Simulation summary

PBE0-D3(BJ) predicts that gaseous VFCl3 has a V-F distance (centre to ligand) of 1.708 Å, a V-Cl distance (centre to ligand) of 2.127 Å, an intrinsic atomic orbital charge on the central V of 1.33 e and a Bader charge on the central V of 2.01 e.